First-principles data

With ωB97M-V//ωB97X-D3(BJ), we obtain for the gas-phase dissociative ionization e⁻ + AsCl2(OiPr) → AsCl(OiPr) + Cl⁺ + 2 e⁻ (remark: not checked against measurements) a thermochemical threshold energy at 0 K of 16.39 eV.